Computed values

| compound | space group | method | average ε∞ | long-wavelength refractive index n∞ averaged over polarisation directions |
|---|---|---|---|---|
| AuAlSeS | Cm | DFT (PBEsol) | 8.437 | 2.905 |